DFT results

* YGaO3 (space group R32): HSE06 (remark: doubtful) hole mass (harmonic mean over directions) 1.933 m_e
* Be2CdZnSe4 (space group #38): rMGGAC hole mass (harmonic mean over directions) 0.457 m_e
* PbCd4Se5 (space group #82): PBEsol (remark: doubtful) hole mass (harmonic mean over directions) 0.884 m_e
* Sc2NbVO7 (space group Cm): HSE06 hole mass (harmonic mean over directions) 3.039 m_e, shear modulus (Hill average) 49.44 GPa, Young's modulus (Hill average) 132.2 GPa, highest zone-centre vibration of the computed cell 943.0 cm⁻¹, largest spin moment on one atom 1.544 μB, Poisson's ratio (Hill average) 0.338
* Mg3BeS4 (space group R-3m): PBEsol (remark: doubtful) hole mass (harmonic mean over directions) 0.561 m_e
* ScCuSnS3 (space group #11): PBEsol hole mass (harmonic mean over directions) 0.520 m_e, shear modulus (Hill average) 22.98 GPa, Young's modulus (Hill average) 59.80 GPa, Poisson's ratio (Hill average) 0.301, longitudinal speed of sound in a polycrystal 4.120 km/s
* RaBe2AsP (space group Cmcm): r2SCAN hole mass (harmonic mean over directions) 0.247 m_e, highest zone-centre vibration of the computed cell 550.8 cm⁻¹, energy of mixing from RaBe2P2 and RaBe2As2 in the I4/mmm structure 0.793 meV/atom
* Na5H4F (space group #166): r2SCAN hole mass (harmonic mean over directions) 2.319 m_e
* Te2P2S (space group R-3m): BEEF-vdW hole mass (harmonic mean over directions) 0.317 m_e, shear modulus (Hill average) 20.03 GPa, Young's modulus (Hill average) 49.06 GPa, elastic constant C11 107.7 GPa, elastic constant C12 20.33 GPa
* CsTlK2I4 (space group P2/m): r2SCAN (remark: doubtful) hole mass (harmonic mean over directions) 2.224 m_e
* GaAl2NP2 (space group #44): PBEsol hole mass (harmonic mean over directions) 0.518 m_e, shear modulus (Hill average) 57.40 GPa, Young's modulus (Hill average) 145.7 GPa, Poisson's ratio (Hill average) 0.270, Vickers hardness (empirical estimate) 8.667 GPa
* Sn2PbGeSe2Te2 (space group #6): LDA hole mass (harmonic mean over directions) 0.297 m_e, shear modulus (Hill average) 19.02 GPa, Young's modulus (Hill average) 48.13 GPa, highest zone-centre vibration of the computed cell 188.2 cm⁻¹, Poisson's ratio (Hill average) 0.265
* Cs3AgO2 (space group #72): r2SCAN (remark: doubtful) hole mass (harmonic mean over directions) 2.834 m_e
* Mg2Pb4Se5Te (space group #156): r2SCAN+SOC hole mass (harmonic mean over directions) 0.625 m_e
* Tl2Na2TiTe4 (space group #21): PBEsol hole mass (harmonic mean over directions) 0.960 m_e
* SrBaNI (space group #187): r2SCAN (remark: doubtful) hole mass (harmonic mean over directions) 3.256 m_e
* In3GaAl2P6 (space group #156): r2SCAN hole mass (harmonic mean over directions) 0.331 m_e
* AgAuBr4 (space group #15): r2SCAN+D3(BJ) hole mass (harmonic mean over directions) 1.004 m_e, highest zone-centre vibration of the computed cell 240.3 cm⁻¹
* LiAg2BiCl6 (space group R3): PBEsol (remark: doubtful) hole mass (harmonic mean over directions) 1.957 m_e
* LiTaOsSi (space group #216): MS2 hole mass (harmonic mean over directions) 0.500 m_e
* In2Al4P3Sb3 (space group #156): PBEsol hole mass (harmonic mean over directions) 0.189 m_e, shear modulus (Hill average) 31.39 GPa, Young's modulus (Hill average) 80.44 GPa, elastic constant C11 109.0 GPa, elastic constant C12 39.82 GPa
* indium orthoarsenate (InAsO4) (space group #88): r2SCAN (remark: doubtful) hole mass (harmonic mean over directions) 2.806 m_e
* Ca2AlNbO6 (space group #225): vdW-DF-cx hole mass (harmonic mean over directions) 1.147 m_e, shear modulus (Hill average) 116.5 GPa, Young's modulus (Hill average) 289.2 GPa, elastic constant C11 351.0 GPa, elastic constant C12 104.2 GPa, elastic constant C44 112.1 GPa
* LuGa3Al2P6 (space group #156): r2SCAN hole mass (harmonic mean over directions) 0.374 m_e
* ZnInAlSe3Te (space group #1): WC hole mass (harmonic mean over directions) 0.266 m_e
* K2V2Br5Cl (space group #38): HISS (remark: not the ground state; doubtful) hole mass (harmonic mean over directions) 4.475 m_e
* BiSb3S4Te2 (space group #6): optB86b-vdW (remark: doubtful) hole mass (harmonic mean over directions) 0.385 m_e
* SrSnF6 (space group #166): mTASK (remark: doubtful) hole mass (harmonic mean over directions) 2.770 m_e
* Ga7P5As2 (space group #160): r2SCAN hole mass (harmonic mean over directions) 0.243 m_e
* LiSiNO (space group #160): PBEsol (remark: doubtful) hole mass (harmonic mean over directions) 1.756 m_e
* SrBi2S4 (space group #166): r2SCAN+rVV10+SOC hole mass (harmonic mean over directions) 0.594 m_e
* CsK2I3 (space group P-3m1): PBEsol hole mass (harmonic mean over directions) 1.153 m_e, shear modulus (Hill average) 5.44 GPa, Young's modulus (Hill average) 14.08 GPa, elastic constant C11 17.93 GPa, elastic constant C12 6.28 GPa